Calculated properties

the filling of voids (r2SCAN) predicts that Ca3V2O8 (C2/c) (element: H) has an incorporated H content x (atoms/f.u.) of 2.